Calculated properties

At the HSE06 level, Fr2AsOF5 in I4mm (-2.4% uniaxial strain along [110]) (remark: doubtful) shows a hole mass (harmonic mean over directions) of 2.742 m_e.
According to GFN1-xTB (tight binding), GaAl4BP6 in Cm, #8 (uniaxial [010] strain of +3%, laterally clamped) has an energy relative to the unstrained cell of 7.100 meV/atom and a uniaxial stress, positive in tension of 3.684 GPa.
At the SevenNet-l3i5 (machine-learned potential) level, Hf8Ni4As3P in Cm, #8 (+0.75% isotropic strain within the (001) plane) shows an energy relative to the unstrained cell of 0.909 meV/atom and a mean in-plane stress, positive in tension of 1.137 GPa.
At the WC level, Pb3CdSe4 in I4/mmm shows a formation energy of -0.6 eV per atom.
According to HSE06+BSE, C10H6In2F4N4 in C2/m, #12 has a binding energy of the lowest direct exciton of 1.183 eV and a refractive index at 589 nm with excitons of 1.835.
At the r2SCAN level, the Ti-Pt-Sn compound TiPt6Sn in P4/mmm, #123 shows a formation energy of -0.7 eV per atom.
At the PBEsol level, the Mg-In-Ga compound Mg3In2Ga3 in Immm, #71 shows a volume of 20 Å³ per atom.
According to PBEsol, Hf2InN (hafnium indium nitride) in R-3m, #166 (uniaxial [11-20] strain of +2%, laterally clamped) has a density of states within about 0.2 eV of the Fermi level of 0.407 states/eV per atom, an energy relative to the unstrained cell of 5.626 meV/atom and a uniaxial stress, positive in tension of 5.239 GPa.